PBEsol run on Fe7Co in Pmmm, neutral Co vacancy, 32-atom cell, Co-rich finished: defect formation energy = 2.28 eV
r²SCAN run on ordered InP₀.₄Sb₀.₆ in No. 71 finished: density of states N(E) averaged over approximately E_F ± 0.2 eV = 0.505 states/eV per atom
r²SCAN run on ordered Cd₀.₅Hg₀.₅S₀.₂₅Se₀.₇₅ in No. 156 finished: unit-cell edge length a = 4.313 Å, length of lattice vector c = 14.06 Å
PET-OMat-S (machine-learned potential) run on ordered Sn₀.₁₂₅Ge₀.₇₅Si₀.₁₂₅ in No. 38, neutral vacancy on the germanium sublattice (site 1 of 4), vs. pure elements, 32 atoms/cell finished: defect formation energy = 1.98 eV
HISS run on ThCrS₃ in No. 62, (0 0 1) facet, 8.8 Å thick film (remark: not the ground state) finished: ionisation energy = 5.00 eV
optB86b-vdW run on Ca₂MgO₃ in No. 164, sulfur atom occupying an oxygen lattice site (next to 3 Ca and 3 Mg), 1 of 12 replaced finished: calculated max. energy gap near E_F = 3.673 eV, calculated energy separation between the highest filled and lowest empty states = 3.673 eV
SevenNet-0 (machine-learned potential) run on HfVCo₂Si₂ in No. 31 finished: aggregate shear-wave velocity V_S = 2.639 km s⁻¹, elastic Debye temperature θ_D = 373.7 K
PBEsol run on ordered Mg₀.₂Zn₀.₈Se₀.₈Te₀.₂ in No. 5 (remark: doubtful: it relaxed to a cell whose proportions differ from the given one's by over 8%) finished: atomic volume = 24.1 Å³/atom